Computed values

hydroxylated monoclinic HfO2(-111), with 2.3 terminal OH and 2.3 bridging OH per nm², tricarbonyl(trimethylenemethane)ruthenium adsorbed, 1.31 nm² cell; HSE06-D3(BJ)//r²SCAN+rVV10 (remark: not checked against measurements); adsorption energy for molecular (undissociated) adsorption, negative if favorable -0.93 eV
amorphous SiO₂ surface bearing 4.1 OH groups per nm², reaction [C8H17O3P]H* + Hf(NMe2)4 → [C8H17O3P]Hf(NMe2)3* + HNMe2 (Hf(NMe2)4 = tetrakis(dimethylamido)hafnium) at a full inhibitor layer of octylphosphonic acid (bound by OctPO3H2 + OH* → PC8H18O3* + H2O; 4.1 per nm²), less one molecule per cell,, in-plane cell area 1.45 nm², pressure of the gas 10 Pa; transition-state theory on HSE06-D3(BJ)//r²SCAN+rVV10 (remark: not checked against measurements; one patch of a glass that a learned potential made; the reference layer relaxed to a lower form; the separated products may be too high; the slab has a lower form; with estimated vibrations); Arrhenius activation energy for product desorption into the gas phase at 250 °C 0.52 eV; lg(k_des/s⁻¹) for gaseous product desorption, T = 250 °C 9.4
bare W(110) surface, reaction [C6H6N]* + Hf(MeCp)2Me2 → Me* + [C6H6N]Hf(MeCp)2Me* (Hf(MeCp)2Me2 = dimethylbis(methylcyclopentadienyl)hafnium) at a full inhibitor layer of aniline (bound by aniline → C6H6N* + ½ H2; 2.7 per nm²), 1.48 nm² supercell; r²SCAN+rVV10; reacting Hf···N separation at the transition state 2.99 Å; reacting Hf···C separation at the transition state 4.42 Å; reacting C···W separation at the transition state 3.12 Å; reacting N···W separation at the transition state 3.48 Å
bare TiN(100), reaction HfCl4 → HfCl3* + Cl* at a full inhibitor layer of ethanol (bound by EtOH → C2H5O* + ½ H2; 6.7 per nm²), less one molecule per cell,, 1.78 nm² cell, gas at 10 Pa; transition-state theory on rev-vdW-DF2//r²SCAN+rVV10 (remark: not checked against measurements; from a constrained structure, not a true saddle; the rate leaves out the wait in a deeper state, so may be far too fast; the top may be a constrained point on the way into the layer; with estimated vibrations); Arrhenius activation energy Ea with the adsorbed state as initial state, T = 250 °C 0.31 eV; log10 of the back-reaction rate constant in s⁻¹ at 250 °C -8.4; log10 γ (γ = reaction probability per collision) at 250 °C -4.1
bare Cu(111) surface, reaction Ru(EtCp)(dmpd) → C14H19Ru* + H* (by C-H scission; Ru(EtCp)(dmpd) = (2,4-dimethylpentadienyl)(ethylcyclopentadienyl)ruthenium) at a full inhibitor layer of acetylacetone (enol) (bound by Hacac → C5H7O2* + ½ H2; 2.7 per nm²), in-plane cell area 1.48 nm², pressure of the gas 10 Pa; transition-state theory on optB88-vdW//r²SCAN+rVV10 (remark: not checked against measurements; an unconfirmed saddle; assumes that the H is carried off; the inhibitors move aside, over an unknown barrier; with estimated vibrations); log₁₀ of the net reaction rate per surface site (s⁻¹) at 150 °C, side reactions ignored -17.7; log₁₀ of the net reaction rate per surface site (s⁻¹) at 250 °C, side reactions ignored -14.5; log₁₀ of the net reaction rate per surface site (s⁻¹) at 350 °C, side reactions ignored -12.3
bare Ru(0001) surface, reaction HfCl4 → HfCl4* (between the inhibitors) at a full inhibitor layer of butyltrihydroxysilane (bound by Si(nBu)(OH)3 → SiC4H11O3* + ½ H2; 5.1 per nm²), less one molecule per cell,, in-plane cell area 1.57 nm², pressure of the gas 10 Pa; transition-state theory on r²SCAN+rVV10 (remark: not checked against measurements; from a constrained structure, not a true saddle; the reference layer relaxed to a lower form; the top may be a constrained point on the way into the layer; with estimated vibrations); Arrhenius activation energy Ea with the adsorbed state as initial state, T = 250 °C 0.57 eV; log₁₀ of the Arrhenius prefactor for the surface reaction starting from the adsorbed state, in s⁻¹, at 250 °C 12.4; log10 of the rate constant from the adsorbed state in s⁻¹ at 250 °C 6.8; log10 of the back-reaction rate constant in s⁻¹ at 250 °C -6.8; log10 γ (γ = reaction probability per collision) at 250 °C -6.2